{"formula": "Cu2In2Te3S", "sg": "C2", "case": "+2.4% axial strain along [001] at fixed cross-section", "xc": "GW (G0W0 from HSE06)", "computed band gap [eV]": 0.90}
{"formula": "K2SnAs2", "sg": "Ibam", "case": "+1.6% axial strain along [010] at fixed cross-section", "xc": "HSE06", "computed band gap [eV]": 1.60}
{"formula": "CdH12TeO9", "sg": "R3", "case": "in the MgH12TeO9 lattice", "xc": "DD-RSH-CAM", "computed band gap [eV]": 7.33}
{"formula": "WRu2Zn", "sg": "Fm-3m", "xc": "HSE06", "computed band gap [eV]": 0.00}
{"formula": "RuPtAgAl", "sg": "F-43m", "xc": "HSE06", "computed band gap [eV]": 0.00}
{"formula": "Sr2NiO4", "sg": "I4/mmm", "case": "spin-polarized, FM", "xc": "r2SCAN", "computed band gap [eV]": 0.00}
{"formula": "Ni6Zn2N", "sg": "P4/mmm", "xc": "r2SCAN", "computed band gap [eV]": 0.00}
{"formula": "Cu4InSn2Sb", "sg": "Pmm2", "xc": "r2SCAN", "computed band gap [eV]": 0.00}